Computed values

1. MoO2Cl2(ads) on Si-terminated t-MoSi2(112) (Cl precoverage = 4.8 nm⁻²), cell cross-section 1.24 nm^2: rev-vdW-DF2 (remark: the surface itself rearranges; the layer rearranges into a higher form than its reference, and a lower one may exist) minimum Mo(ads)-Mo(surf) bond distance 3.12 Å
2. MoO2F2 adsorbed on Mo(110) precovered with 10.7 NH per nm², 1.12 nm² cell: rev-vdW-DF2 (remark: the layer rearranges into a higher form than its reference, and a lower one may exist) minimum Mo(ads)-Mo(surf) bond distance 2.62 Å, nearest-neighbour O_ads–Mo_surf distance 2.08 Å, largest Mo-F bond length inside the adsorbate 1.95 Å, largest Mo-O bond length inside the adsorbate 2.08 Å